Formula & Case & Method & Remark & Adsorption energy, negative when adsorption is favourable [eV] \\
\hline
O2 adsorbed on α-cristobalite SiO2(101) with 4.9 single silanols per nm² & coverage 0.61 per nm², intact & r²SCAN+rVV10 & this method missed its lab check & -0.16 \\